We ran HSE06 on r2SCAN geometries on an O atom (bonded to 3 Ga at 1.88 to 1.98 Å) in a-InGaO (In:Ga = 1:5) (quenched, defect-free, sample ID 7) (remark: such values missed their lab check; a learned potential made the glass) and found that its electric quadrupole coupling constant C_Q of the O-17 nucleus is 4.19 MHz. We ran rev-vdW-DF2 on one Ir atom filling a single Ni vacancy 0.1 Å beneath the Ni/Si-terminated (010) facet of NiSi (axis convention b < a < c) and found that its signed vertical distance of Ir above the clean slab's top atoms is 0.06 Å, its Δr(Ir) relative to the lattice site is 0.15 Å, its shortest Ir–Si distance is 2.34 Å, its shortest Ir–Ni distance is 2.69 Å, its atoms-in-molecules (AIM) charge of iridium is -1.34 e and its largest host-lattice atomic displacement u_max is 0.11 Å.